compound  symmetry  functional  theoretical Eg [eV]
cubic Ge₃N₄  I4̄3d  HSEsol  3.3